Formula  Space group  System  Method  Remark  ⁸⁹Y isotropic hyperfine coupling constant [MHz]  ⁸⁹Y uniaxial hyperfine constant (A∥ − a_iso)/2 [MHz]
baddeleyite-type HfO₂  -  Hf-site Y paired with Hf-site In, charge -1, spin 1/2, about C1 symmetry, nucleus: Y with 7 O at 2.17 to 2.34 Å, part of the defect, 4.3 Å from the atom with the most spin  DD-PBE0 on HSE06 geometries  this charge is never the stable one; the isotropic part lacks core polarization  -1.58  -0.56
bixbyite O₃Y₂  -  O self-interstitial paired with H at an interstitial site, charge 0, spin 1/2, about C1 symmetry, nucleus: Y with 6 O at 2.25 to 2.30 Å, 4.18 Å from the atom with the most spin  DFT-HSE06  this charge is never the stable one; the isotropic part lacks core polarization  -4.15  -1.71
HfO₄Zr  Pc, no. 7  O vacancy defect paired with Zr-site Y, polar orthorhombic phase, Hf and Zr in alternate (001) planes, charge +2, spin 1/2, on the O site with 1 Hf and 2 Zr at a mean 2.11 Å, about C1 symmetry, nucleus: Y with 7 O at 2.18 to 2.79 Å, part of the defect, 2.35 Å from the atom with the most spin  PBEsol on HSE06 geometries  the isotropic part lacks core polarization  0.89  -0.66
tetragonal O₄SiZr  I4₁/amd, no. 141  H at an interstitial site paired with Zr-site Y, charge -1, spin 1/2, about C1 symmetry, nucleus: Y with 8 O at 2.22 to 2.50 Å, part of the defect, 3.74 Å from the atom with the most spin  PBEsol on HSE06 geometries  hardly checked against measurements for such a metal; this charge is never the stable one; the isotropic part lacks core polarization  0.09  -0.06
monoclinic O₂Zr  -  Zr-site Y paired with O-site N, charge +1, spin 1/2, on the O site with 3 Zr at a mean 2.09 Å, about C1 symmetry, nucleus: Y with 6 O at 2.17 to 2.32 Å and 1 N at 3.02 Å, part of the defect, 3.02 Å from the atom with the most spin  r²SCAN on HSE06 geometries  the isotropic part lacks core polarization  0.08  -0.06
alpha-Al₂O₃  -  Al-site Y paired with Al-site C, charge 0, spin 1/2, about C1 symmetry, nucleus: Y with 7 O at 1.98 to 2.98 Å, part of the defect, 3.19 Å from the atom with the most spin  r²SCAN on HSE06 geometries  the isotropic part lacks core polarization  -8.74  -0.70
rutile O₂Sn  P4₂/mnm, no. 136  Sn-site Y, charge +1, spin 1, about C2v symmetry, nucleus: Y with 6 O at 2.12 to 2.40 Å, part of the defect, 2.4 Å from the atom with the most spin  DD-PBE0 on HSE06 geometries  the isotropic part lacks core polarization  4.38  -0.02
zircon-type HfO₄Si  -  Hf-site Y paired with Hf-site La, charge 0, spin 1, about C1 symmetry, nucleus: Y with 8 O at 2.19 to 2.60 Å, part of the defect, 5.77 Å from the atom with the most spin  PBEsol on HSE06 geometries  the defect's images may have set the spin's place; the isotropic part lacks core polarization  1.91  -0.98